We ran r²SCAN+D3(BJ)-ATM on a (10-11) slab of rhombohedral intermetallic Rh₃Al₄ (space group R-3m) (film 10.7 angstroms in thickness) and found that its work function Φ is 4.17 eV.